Simulation summary

compound, system, functional, remark, "H binding energy, EF at the top of the GaN valence band, reference interstitial H 3.9 Å into amorphous SiO2, positive when bound [eV]", "binding energy of H referenced to interstitial H (3.9 Å into the amorphous SiO2), Fermi energy at mid-gap of GaN, positive = bound [eV]"
an O vacancy with added H near the interface of SiO2 on the polar faces of GaN, "2.5 Å into the amorphous SiO2 from interface 1, the Ga face, (0001), of GaN against SiO2", HSE06, one site in one model; the defect moves or rebonds away from this site; the passivant doesn't stay bonded at the defect; not checked against measurements, -0.60, -0.44